Crystal; Symmetry; Case; Theory; Remark; Result
marcasite FeTe2; Pnnm; Te vacancy; r2SCAN with HSE06 band edges; further charges may be stable; "ZPL (h⁺ capture at q = -2) 0.65 eV; relaxation energy for hole capture in charge state -2 0.11 eV; mean energy of the phonons coupled to hole capture by a centre of charge -2 22 meV; lower limit of the Huang-Rhys parameter for hole capture at q = -2 5.3; crossing-point barrier for nonradiative multiphonon hole capture by the center in charge state -2 0.63 eV; free-to-bound emission peak (radiative hole capture, initial q = -2) 0.54 eV"
Hf3SiO8; I-42m; neutral vacant Hf site, Wyckoff position 4d at (0, 0.5, 0.25), in the Hf-rich limit; r2SCAN; -; "formation energy before relaxation 18.29 eV; change in net magnetic moment 2 μ_B"
rock-salt europium sulfide(100) slab; -; EuS termination above EuS; r2SCAN+rVV10; -; "Eu surface-atom displacement along the outward normal, referenced to the slab center -0.07 Å; S surface-atom displacement along the outward normal, referenced to the slab center 0.02 Å"
La2CrN4; Pnma; (001) surface, ending in La over 2 N, from the bulk band edges; r2SCAN; -; E_vac − E_CBM 1.46 eV
monoclinic zirconia; -; Sr on the Zr site adjacent to a vacant O site; r2SCAN; -; "pair binding energy (energy released on pairing) for (Sr_Zr-Va_O) (q = 0) from Sr_Zr (q = -2) + Va_O (q = +2) 1.75 eV; pair binding energy (energy released on pairing) for (Sr_Zr-Va_O) (q = -1) from Sr_Zr (q = -2) + Va_O (q = +1) 1.11 eV; pair binding energy (energy released on pairing) for (Sr_Zr-Va_O) (q = -2) from Sr_Zr (q = -2) + Va_O (q = 0) 0.35 eV"
Ti2CaO5; Pbam; Li on the Ca site; HSE06; further charges may be stable; "ε(3+/−) − E_v 1.05 eV; E_c − ε(3+/−) 3.24 eV"
Cu2BiLaO2S2; P4mm; F on the O site; DD-RSH-CAM; further charges may be stable; "ε(+/0) − E_v 1.76 eV; E_c − ε(+/0) 0.00 eV"
Pd8Te; I4/mmm; neutral vacant Pd site, 8h position, fractional coordinates 0.33, 0.33, 0, under palladium-rich conditions; r2SCAN; -; "formation energy before relaxation 0.81 eV; change in net magnetic moment 0.0 μ_B"